- Si6CGe5 (C222), Si-site Ga (GaSi) (next to 1 C), 1 out of 12: PBEsol+D3 (remark: doubtful: it includes the strain energy of another functional's geometry) ΔE_sub 0.1 eV
- LaYNi4Ga2 (P-6m2), Ni-site Cu (CuNi) (next to 3 Ga, 1 La, 3 Ni and 3 Y), 1 out of 16: DFT-PBEsol ΔE_sub 0.3 eV